Calculated properties

With HSE06 hybrid DFT, we obtain for monoclinic Sc2SnO5 (scandium tin oxide) [C2/c, no. 15] an electronic permittivity of 3.57, a lowest optical vibration at Γ of 115 cm⁻¹ and a highest vibration at Γ, with the longitudinal shift of 824 cm⁻¹.